First-principles data

At the TASK level, an O vacancy with added NH near the interface of amorphous HfO2 on amorphous SiO2 (0.3 Å into the amorphous HfO2 from interface 1) (remark: one site in one model; the glass itself may hold the carrier; the same calculation in HSE06 missed its lab check) shows a (+2/0) charge transition level above the a-HfO2 VBM of 0.30 eV.